1. Ta$_4$Nb$_3$ [P6/mmm, no. 191], -3.6% biaxial strain in the (0001) plane: DFT (r2SCAN) (remark: without LO-TO splitting) maximum zone-center phonon frequency (no LO-TO splitting) 367 cm⁻¹